the niobium indium boride Nb₂InB (space group P6₃/mmc) (face: (1 0 0), rich: In) was studied in DFT-r2SCAN, where its surface formation energy of the most stable termination of the (100) facet at the upper limit of the indium chemical potential equals 1.87 J m-2 and its work function Φ of the lowest-energy (100) surface termination at the In-rich limit equals 4.20 eV.